Computed values

When SbCl5 (space group P6_3/mmc) (at 1.5 gigapascals) is calculated with rev-vdW-DF2, the effective mass of electrons is 0.30 mₑ. We ran PBEsol on CaSrBa2S4 (space group Cmmm) and found that its total-energy difference E − E(ordered P2/m) is 38.70 meV atom⁻¹. We ran HSE06 on Pt4WSSe9 (space group P3m1) (remark: doubtful: it includes the strain energy of another functional's geometry) and found that its formation energy per atom is -0.41 eV/atom. We ran HSE06 on TcCs3O4 (space group I-42m) and found that its effective mass of electrons is 1.02 mₑ. When Zn2PbSrO2S2 (space group P3m1) (+1.2% axial strain in the [11-20] direction) is calculated with r²SCAN+rVV10, the average lateral strain is -0.402 %. We ran HSE06+D3 on SiIBr2 (space group C2/m) and found that its cell volume per atom is 40.8 A^3/atom. We ran r²SCAN on FeRu2Ti3 (space group P4/mmm) (at 6 gigapascals) and found that its cell volume per atom is 13.6 A^3/atom. When C18H14O2Se2 (space group P-1) (+1.5% biaxial strain in the (010) plane, other dimensions held) is calculated with HSE06+D3(BJ), the effective mass of electrons is 1.24 mₑ. When NiPb2F6 (space group P-3m1) is calculated with rSCAN (remark: doubtful), the hole effective mass mh* harmonically averaged over directions is 6.043 mₑ. When C15 Co2Ti is calculated with PET-OMat-S (machine-learned potential), the bulk modulus is 169 GPa. When NaAu3ZrTe4 (space group P-42m) is calculated with mTASK, the hole effective mass mh* harmonically averaged over directions is 0.532 mₑ. When hcp Ru (space group P63/mmc) (+0.75% uniaxial strain along [11-20]) is calculated with OFR2, the near-Fermi-level density of states (DOS, window half-width ≈ 0.2 eV) is 0.806 states/eV per atom, the Fermi velocity averaged over the Fermi surface is 6.478 10⁵ m/s, the strain energy Es is 1.101 meV atom⁻¹ and the uniaxial stress (tension positive) is 3.854 GPa.